We ran PBEsol on HSE06 geometries on a defect pair of Ta incorporated on the Hf sublattice and S incorporated on the O sublattice (Ta_Hf–S_O) in m-hafnium oxide (charge 0, spin 1/2, on the O site with 3 Hf at a mean 2.08 Å, about C1 symmetry, nucleus: Ta with 6 O at 2.08 to 2.21 Å and 1 S at 2.32 Å, part of the defect and with the most spin) and found that its Voronoi spin population of the atom is 0.544 electrons. We ran r2SCAN on HSE06 geometries on a defect pair of substitutional O and substitutional Al (O_C–Al_C) in diamond (carbon) (charge -2, spin 1/2, about C1 symmetry, nucleus: C with 4 C at 1.53 to 1.55 Å, 2.33 Å from the atom with the most spin) and found that its Voronoi spin population of the atom is 0.019 electrons. When In on the P site (In_P) in indium phosphide (charge +2, spin 1, about C3v symmetry, nucleus: In with 4 In at 2.85 to 3.34 Å, part of the defect and with the most spin) is calculated with PBEsol on HSE06 geometries (remark: the ground state is unsure), the Voronoi spin population of the atom is 0.557 electrons. We ran HSE06 on Tc incorporated on the Si sublattice (Tc_Si) in α-quartz silica (charge +1, spin 1, about C2 symmetry, nucleus: Si with 4 O at 1.59 to 1.66 Å, 3.23 Å from the atom with the most spin, mean of 2 alike) and found that its Voronoi spin population of the atom is 0.007 electrons, its s-projected spin magnetization within the atom's PAW sphere is 0.001 electrons, its p-projected spin magnetization within the atom's PAW sphere is 0.003 electrons and its d-orbital spin population in the atom's PAW sphere is 0.003 electrons. We ran r2SCAN on HSE06 geometries on a vacancy of P next to interstitial H in zinc-blende GaP in F-43m (charge +1, spin 1/2, about Cs symmetry, nucleus: P with 4 Ga at 2.34 to 2.36 Å, 2.34 Å from the atom with the most spin) (remark: this charge is never the stable one) and found that its Voronoi spin population of the atom is 0.067 electrons. We ran PBEsol on HSE06 geometries on a defect pair of N incorporated on the C sublattice and B incorporated on the C sublattice (N_C–B_C) in β-silicon carbide (3C polytype, charge +1, spin 1/2, about Cs symmetry, nucleus: Si with 3 C at 1.87 to 1.90 Å and 1 B at 1.98 Å, 1.98 Å from the atom with the most spin, mean of 2 alike) and found that its Voronoi spin population of the atom is 0.058 electrons. When Mo at an interstitial site (Moᵢ) in gallium nitride (charge +1, spin 1/2, about C3v symmetry, nucleus: Ga with 4 N at 1.92 to 2.00 Å and 1 Mo at 2.69 Å, 2.69 Å from the atom with the most spin, mean of 3 alike) is calculated with PBEsol on HSE06 geometries, the Voronoi spin population of the atom is 0.007 electrons. When Rh incorporated on the Sn sublattice (Rh_Sn) in cassiterite (tin dioxide) (charge +1, spin 1, about D2h symmetry, nucleus: Sn with 6 O at 2.05 to 2.10 Å, 3.2 Å from the atom with the most spin, mean of 2 alike) is calculated with DD-PBE0 on HSE06 geometries, the Voronoi spin population of the atom is -0.003 electrons. When substitutional Mn (Mn_Ge) in germanium (at the measured lattice, charge -2, spin 5/2, about Td symmetry, nucleus: Ge with 4 Ge at 2.43 to 2.46 Å, 3.99 Å from the atom with the most spin, mean of 12 alike) is calculated with PBEsol on HSE06 geometries, the Voronoi spin population of the atom is 0.020 electrons. When a defect pair of Cr at an interstitial site and substitutional In (Crᵢ–In_Si) in silicon (charge +1, spin 2, about Cs symmetry, nucleus: Si with 3 Si at 2.34 to 2.37 Å, 1 In at 2.58 Å and 1 Cr at 2.85 Å, 2.85 Å from the atom with the most spin) is calculated with PBEsol on HSE06 geometries, the Voronoi spin population of the atom is 0.069 electrons. We ran r2SCAN on HSE06 geometries on Cr on Zr's site in monoclinic ZrO2 in P21/c (charge +1, spin 1/2, about C1 symmetry, nucleus: Zr with 7 O at 2.06 to 2.31 Å, 3.33 Å from the atom with the most spin) and found that its Voronoi spin population of the atom is 0.004 electrons. We ran r2SCAN on HSE06 geometries on a defect pair of a vacancy on the In sublattice and Zr incorporated on the In sublattice (V_In–Zr_In) in c-indium oxide (charge -1, spin 1/2, on the In site with 6 O at a mean 2.18 Å and the In site with 6 O at a mean 2.19 Å, about C1 symmetry, nucleus: O with 4 In at 2.16 to 2.22 Å, 2.66 Å from the atom with the most spin) (remark: this charge is never the stable one) and found that its Voronoi spin population of the atom is 0.074 electrons. We ran r2SCAN on HSE06 geometries on a defect pair of Si incorporated on the Ga sublattice and C incorporated on the O sublattice (Si_Ga–C_O) in monoclinic gallium oxide (charge 0, spin 1/2, on the Ga site with 4 O at a mean 1.84 Å and the O site with 3 Ga at a mean 1.87 Å, about C1 symmetry, nucleus: C with 1 Si at 1.77 Å and 2 Ga at 1.89 to 1.94 Å, part of the defect and with the most spin) and found that its Voronoi spin population of the atom is 0.799 electrons. We ran r2SCAN on HSE06 geometries on a defect pair of Y incorporated on the Al sublattice and C incorporated on the O sublattice (Y_Al–C_O) in corundum (alumina) (charge +3, spin 1/2, about C1 symmetry, nucleus: O with 4 Al at 1.84 to 1.96 Å, 2.52 Å from the atom with the most spin) and found that its Voronoi spin population of the atom is 0.036 electrons. When a defect pair of Y incorporated on the Hf sublattice and F incorporated on the O sublattice (Y_Hf–F_O) in HZO in Pc, #7 (polar orthorhombic phase, Hf and Zr in alternate (001) planes, charge -1, spin 1/2, on the O site with 1 Hf and 2 Zr at a mean 2.11 Å, about C1 symmetry, nucleus: Hf with 7 O at 2.06 to 2.23 Å, 3.39 Å from the atom with the most spin) is calculated with HSE06 (remark: this charge is never the stable one), the Voronoi spin population of the atom is 0.017 electrons, the s-projected spin magnetization within the atom's PAW sphere is 0.001 electrons and the d-orbital spin population in the atom's PAW sphere is 0.016 electrons. We ran HSE06 on Hg incorporated on the Si sublattice (Hg_Si) in zinc-blende SiGe (an ordered alloy, charge +1, spin 3/2, about Td symmetry, nucleus: Si with 4 Ge at 2.40 Å, 6.8 Å from the atom with the most spin, mean of 12 alike, the higher in isotropic coupling's size of 2 such) (remark: the ground state is unsure; probably depends on the cell's size; sensitive to the k-mesh) and found that its Voronoi spin population of the atom is 0.001 electrons and its d-orbital spin population in the atom's PAW sphere is 0.001 electrons. When Os on Ga's site in zinc-blende GaAs in F-43m (charge 0, spin 1/2, about C3v symmetry, nucleus: Os with 4 As at 2.38 to 2.40 Å, part of the defect and with the most spin) is calculated with PBEsol on HSE06 geometries (remark: sensitive to the k-mesh), the Voronoi spin population of the atom is 0.402 electrons. We ran PBEsol on HSE06 geometries on Ni incorporated on the La sublattice (Ni_La) in hexagonal lanthanum oxide in P-3m1, #164 (charge -2, spin 1/2, about C1 symmetry, nucleus: Ni with 3 O at 1.94 to 2.10 Å and 2 La at 3.00 to 3.02 Å, part of the defect and with the most spin) and found that its Voronoi spin population of the atom is 0.861 electrons.